First-principles data

tetragonal Ir3PtAl4 [P4/mmm] was studied in DFT (PBEsol), where its density of states within about 0.2 eV of the Fermi energy equals 0.193 states/eV per atom, its isotropic shear modulus μ (Hill approximation) equals 100.5 GPa, its E_Hill equals 263.3 GPa, its elastic stiffness c11 equals 413.5 GPa, its elastic stiffness c12 equals 115.7 GPa and its elastic stiffness c13 equals 193.0 GPa. The (110) facet of tetragonal ScBiSe [P4/nmm] (8.1 Å thin film) was studied in DFT (r2SCAN), where its density of states within about 0.2 eV of the Fermi energy equals 0.639 states/eV per atom.